First-principles data

| formula | symmetry | system | theory | directionally averaged κL at room temperature from the r2SCAN phonon BTE with one element's mass altered [W m⁻¹ K⁻¹] | r2SCAN Boltzmann-transport lattice thermal conductivity κl along the best-conducting direction at room temperature after mass substitution on one element [W m⁻¹ K⁻¹] | κ_lat along the lowest-conductivity axis (T = 300 K, BTE, r²SCAN, mass of one atomic species changed) [W m⁻¹ K⁻¹] | r2SCAN-BTE phonon thermal conductivity anisotropy factor (highest/lowest direction) at room temperature after changing the atomic mass of one element | κ_lat (avg., isotopically pure, 300 K, r2SCAN-BTE, mass of one element modified) [W m⁻¹ K⁻¹] | mean phonon Γ/ω at room temperature (r2SCAN BTE, atomic mass of one species altered) [%] |
|---|---|---|---|---|---|---|---|---|---|
| ordered ZnTe0.5S0.5 | R3m | temperature: 300, grain: 20, mass of: S, mass: 79.0 | Boltzmann equation in r2SCAN+rVV10, with S's mass set to 79 | 9.71 | 9.91 | 9.33 | 1.06 | 10.08 | 1.37 |